Calculations on SnCa2Se2S (Imm2, No. 44) with hybrid DFT (HSE06) (remark: doubtful: it includes the strain energy of another functional's geometry) yield a ΔE_mix vs. Immm Ca2SnS3 and Immm Ca2SnSe3 of 7.890 meV per atom.